fluorinated silicate glass (SiOF) containing 7 at.% F (Si₃₆F₈O₆₈ cell), reaction Si-O + H2S → Si-SH + H-O of one molecule with one Si-O bond, at one 1.63 Å bond picked for a low transition state, with the attacked Si bonded to 4 O, and the leaving O to 2 Si at an angle of 132° to the bond, at the transition state by r2SCAN+rVV10 (remark: the glass is a bond-switching model; the highest of 2 saddles) => q_Bader(attacked Si) 3.10 e, net Bader charge on the departing O -1.49 e, Bader charge on the S atom of the molecule -0.60 e, Bader charge on the transferred H atom 0.69 e
the reaction N2H4* → NH2NH* + H* on Rh(211) precovered with 1.7 acac per nm², 1.78 nm² cell, acac: acetylacetonate by harmonic transition-state theory on r2SCAN+rVV10//rev-vdW-DF2 (remark: the same calculation in rev-vdW-DF2 missed its lab check on clean surfaces' barriers; any barrier to entering the layer is left out; the slab's lower magnetic state isn't used) => log₁₀ of the reaction probability per gas-surface collision at 300 °C, without blocking by the layer 0.0
Si(001) with an overlayer of SiO₂, Si atom (bonded to 1 F at 1.61 Å and 3 Si at 2.34 to 2.42 Å; bonded to the added F; 0.7 Å into the Si from the interface) at a Si dangling bond (backed by three Si, a model of the Pb1 centre) with added F (charge 0; at the interface) in a stack by HSE06 ΔSCF (remark: atoms' shifts narrowly missed their lab check; one small model of the interface; the frozen core made Si's shifts 12% too large in test molecules) => Si 2p core-level shift relative to the mean binding energy inside defect-free Si 1.24 eV
baddeleyite (zirconium(IV) oxide), Cl_O-Si_Zr complex, charge 0, spin 1/2, on the O site with 3 Zr at a mean 2.09 Å, about C1 symmetry, nucleus: Zr with 7 O at 2.07 to 2.27 Å, 3.18 Å from the atom with the most spin by HSE06 hybrid DFT (remark: hardly checked against measurements for such a metal; this charge is never the stable one; much of the isotropic part may be the PAW potential's error; the isotropic part is numerically unsure by about 3 MHz; the orbital term is left out, and may be large; the isotropic part lacks core polarization) => isotropic hyperfine parameter a for zirconium-91 32.4 MHz
α-Ga₂O₃:Zr (R-3c) with Zr_Ga on 3.12% of Ga sites, 1.3×10²¹ cm⁻³, periodic array of neutral dopants, at the undoped r2SCAN lattice, no spin-orbit coupling by r2SCAN meta-GGA (remark: not checked against measurements) => number of conduction-band electrons per donor 1
α-quartz SiO2(0001) with 9.7 geminal silanols per nm², after 6.3 exchanges per nm² of OH for F, one impact of a neutral 50 eV Ar atom, incident along the normal, aimed at a point 0.1 Å from the highest Si atom, on a line that passes 1.10 Å from F 0.1 Å above the top and 1.50 Å from O 0.4 Å below the top, slab at 0 K, depths below the host's highest atom, negative above it by r2SCAN molecular dynamics (remark: one trajectory, not a mean) => nearest-neighbor distance dNN of the projectile at 27.9 fs 1.71 angstrom, nearest-neighbor distance dNN of the projectile at 47 fs 1.94 angstrom, nearest-neighbor distance dNN of the projectile at 68 fs 2.40 angstrom, nearest-neighbor distance dNN of the projectile at 92 fs 2.45 angstrom, nearest-neighbor distance dNN of the projectile at 141.5 fs 2.91 angstrom, nearest-neighbor distance dNN of the projectile at 165.5 fs 3.37 angstrom
amorphous In-Zn-O with In:Zn = 1:5, O atom (neighbours Zn at 1.88 Å (which has 3 O), Zn at 1.90 Å (4 O), Zn at 1.92 Å (4 O); 3.35 Å from the defect) at an O vacancy (charge 0; the missing O was bonded to 4 Zn; nearest metals Zn at 1.6 Å, Zn at 1.7 Å, Zn at 1.8 Å, Zn at 2.0 Å and Zn at 3.4 Å) by LAK ΔSCF on r2SCAN geometries (remark: not checked against measurements; a learned potential made the glass) => ΔEB(O 1s) with respect to the pristine-film O average -0.54 eV
threefold-coordinated As with a dangling bond, bonded to one As, one Ga and one In, near the interface of Al₂O₃ on the As-terminated In₀.₅Ga₀.₅As(001) surface, 1.3 Å into the In0.5Ga0.5As from interface 1, the upper As-terminated (001) face of In0.5Ga0.5As against Al2O3, total charge 0, reaction: among the atoms of As-H + HCl, a step that breaks As-H and As-H and forms H-H by HSE06 + transition-state theory with a kT/h prefactor (remark: one path at one site in one model; a more direct path may be much lower; not checked against measurements) => decadic logarithm of the forward rate constant in 1/s, corrected for zero-point energy, at 125 °C -9.6, decadic logarithm of the forward rate constant in 1/s, corrected for zero-point energy, at 400 °C -0.2, log10 of the reverse-reaction rate per second with zero-point vibrational energy correction, 125 °C 1.0, log10 of the reverse-reaction rate per second with zero-point vibrational energy correction, 400 °C 6.1
loss of one H atom from adsorbed CHCHCHC to the Ir(100) surface, leaving CCHCHC* and H* by r2SCAN+rVV10//rev-vdW-DF2 (remark: the same calculation in rev-vdW-DF2 missed its lab check) => barrier height from the adsorbed reactant to the transition state 0.51 eV
single Al atom adsorbed on Ag(100) by RPBE (remark: the same calculation in r2SCAN+rVV10 missed its lab check on metal adatoms) => adatom adsorption energy, E_ads = E(slab+atom) − E(slab) − E(atom) -2.638 eV
antiparallel bilayer of H-WTe2 in AbA CbC stacking, sites lettered from the bottom, anions in capitals by r2SCAN+rVV10 => interlayer gap Δz between the interfacial atomic planes 3.749 angstrom, rigid-layer shear mode frequency 7.5 cm⁻¹, interlayer breathing mode of rigid layers 19.2 cm⁻¹
second transition state in the aqueous oxidation of the Al-As bond of AlCl₂(H₂O)-AsH₂ (a cluster model of AlAs) by Br₂, 3 further explicit waters, etchant at 1 mol/L, multistep oxidation; at this point: Al-As breaks by B3LYP-D4/C-PCM => Al–As_LG distance (LG: leaving group) 3.199 angstrom, modulus of the imaginary frequency ωi 31 cm⁻¹
reaction Mo((CH3)3CN)2(N(CH3)2)2* → Mo((CH3)3CN)(N(CH3)2)2* + (CH3)3CN* on Si-terminated Mo5Si3(110) by optB88-vdW//rev-vdW-DF2 (remark: this method puts whole depositions too far uphill) => energy change of the surface reaction, each species adsorbed on its own -1.48 eV
adsorbate-free β-Si₃N₄(0001), N atom (bonded to 2 C and Zr) of intact adsorbed Zr(NEtMe)4, coverage 0.67 per nm² by PBEsol ΔSCF on r2SCAN+rVV10 geometries (remark: its lab check passed, but had no case like this; the surface is metastable, as it has a lower form; partly dissociated, with a bond stretched by over 18%) => N 1s BE (vs. E_vac of the adsorbate-free surface, one-point calibration to experiment) 403.51 eV, N 1s CLS relative to the substrate component 0.69 eV
amorphous InGaZnO4 with 6.9 OH per nm², band of the Al-O stretch of OH bonded to Al and In (2 modes per cell) at the reacting site before the step O-H* + O-AlMe2* → (O)2AlMe* + CH4 (earlier: AlMe3 monomer binds at O-H and loses Me as CH4), 1.2 nm² cell by DFT (PBEsol) (remark: such values missed their lab check in r2SCAN+rVV10; one small patch, and a learned potential made the glass) => harmonic band position averaged over modes with intensities as weights 507 cm⁻¹
hydroxylated tetragonal SrTiO3(001), SrO-ended, with 3.3 OH that bridge two Sr and 3.3 lattice OH per nm², etch step *Ti + *OH + HF(g) → *Ti-F + H2O(g) (HF turning OH into H2O, with its F going to Ti), 1.21 nm² cell by HSE06-D3(BJ)//r2SCAN+rVV10 (remark: not checked against measurements; the surface is metastable, as it has a lower form) => ΔEr from isolated reactants to desorbed products -0.22 eV